Calculated properties

Formula, Symmetry, System, Method, Remark, Result
trirutile-type NiSb2O6, -, Ni 2p3/2 core-level photoemission, r2SCAN+U, -, core-electron binding energy (CEBE) measured from the VB top 856.18 eV
Bi2SiO5, No. 36, -, r2SCAN, without LO-TO splitting, top zone-centre optical mode 1032 cm-1
Sn2OF5, No. 12, -, r2SCAN, -, temperature derivative of the energy gap at 300 K -1.82 meV/K; zero-point renormalization of the band gap -659 meV; band gap renormalization at 300 K -1010 meV; Eg(300 K) − Eg(0 K) -351 meV; average high-frequency dielectric constant ε∞ 2.90
SbNS, No. 14, -, r2SCAN+rVV10, -, energy above the ground-state hull 90 meV atom⁻¹; cohesive energy per atom 3.66 eV per atom; calculated density 3.06 g/cm³; DFT+SOC formation energy -0.100 eV per atom
LaMo2O7F, P2/c, -, HSE06, -, electronic part of the relative permittivity (εel) 3.33; optical index n 1.82; birefringence 0.214; R (below Eg) 0.085; electronic polarizability 18.9 Å³ per formula unit
LiBaZr2F11 (lithium barium zirconium fluoride), No. 87, T/K = 300, r2SCAN, -, "intragrain lattice thermal conductivity along a for a grain size of 100 nm 2.0 W m⁻¹ K⁻¹; single-grain lattice thermal conductivity κl (b axis, 100 nm grain) 2.0 W m⁻¹ K⁻¹; κL along c in a single 100 nm grain 1.2 W m⁻¹ K⁻¹"
Rb2Se3, Cmc21, holes, r2SCAN with spin–orbit coupling, "The undoped crystal's own electrons and holes change the coefficient by 10 μV/K or more up to 10¹⁹ per cm³ at 900 K, and the second set's often at heavier doping and lower temperature too. Those values, of which some even have their sign reversed, hang on the gap, and on giving electrons and holes the same relaxation time. r2SCAN usually makes a gap too narrow. HSE06 gives these bands a gap of 1.55 eV", peak thermoelectric power factor per relaxation time at 300 K 8.4 ×10¹⁰ W/(m K² s); peak thermoelectric power factor per relaxation time at 600 K 11 ×10¹⁰ W/(m K² s); peak thermoelectric power factor per relaxation time at 900 K 11 ×10¹⁰ W/(m K² s)
SrGa2Te4 (strontium gallium telluride), No. 97, conduction-band electrons, r2SCAN with spin–orbit coupling, "The undoped crystal's own electrons and holes change the coefficient by 10 μV/K or more up to 10¹⁸ per cm³ at 600 K and up to 10¹⁹ at 900 K, and the second set's often at heavier doping and lower temperature too. Those values hang on the gap, and on giving electrons and holes the same relaxation time. r2SCAN usually makes a gap too narrow. HSE06 gives these bands a gap of 0.71 eV", peak thermoelectric power factor per relaxation time at 300 K 1.9 ×10¹⁰ W/(m K² s); peak thermoelectric power factor per relaxation time at 600 K 5.2 ×10¹⁰ W/(m K² s); peak thermoelectric power factor per relaxation time at 900 K 9.2 ×10¹⁰ W/(m K² s)
InSb2S4Cl, No. 12, T/K = 300, r2SCAN+rVV10, -, frequency at 50% cumulative lattice thermal conductivity 34 cm-1; frequency at 90% cumulative lattice thermal conductivity 104 cm-1
Ca3CuIrO6, C2/c, -, r2SCAN and HSE06, -, highest polar LO phonon frequency 672 cm-1
Ba2HoTaO6 (barium holmium tantalum oxide), No. 87, conduction-band electrons, HSE06, -, "S (300 K, doping 1e+18 cm⁻³) -582 uV/K; S (300 K, doping 1e+19 cm⁻³) -385 uV/K; S (300 K, doping 1e+20 cm⁻³) -202 uV/K; S (300 K, doping 1e+21 cm⁻³) -73 uV/K"
Y4Ti3O12 (yttrium titanium oxide), No. 2, hole transport, r2SCAN with spin–orbit coupling, -, "S (900 K, doping 1e+18 cm⁻³) 765 uV/K; S (900 K, doping 1e+19 cm⁻³) 567 uV/K; S (900 K, doping 1e+20 cm⁻³) 368 uV/K; S (900 K, doping 1e+21 cm⁻³) 170 uV/K"
FeVSbO6, P42nm, -, r2SCAN+U and HSE06, signs depend on the cell's orientation, e15 component of the piezoelectric stress tensor 0.03 C/m2; e31 component of the piezoelectric stress tensor 0.19 C/m2; e33 component of the piezoelectric stress tensor 0.35 C/m2
Sr2LaTaN4 (strontium lanthanum tantalum nitride), No. 31, -, r2SCAN, -, largest longitudinal component of the piezoelectric stress tensor in any direction 1.60 C/m2; max. longitudinal piezo coefficient d 53.5 pC/N; highest shear-mode piezoelectric charge coefficient 61.7 pC/N; absolute value of the hydrostatic piezoelectric charge coefficient 14.0 pC/N; piezoelectric voltage constant g33 maximized over crystal orientation 217 mV m/N; maximum k_t² 17.7 %
LaAs2P3, No. 11, -, HSE06, -, electronic part of the relative permittivity (εel) 13.0; optical index n 3.60; birefringence 0.143; R (below Eg) 0.320; electronic polarizability 25.7 Å³ per formula unit
CaMgSi (calcium magnesium silicide), No. 62, -, r2SCAN, -, average phonon frequency of the Ca atoms 161 cm-1; average phonon frequency of the Mg atoms 225 cm-1; average phonon frequency of the Si atoms 227 cm-1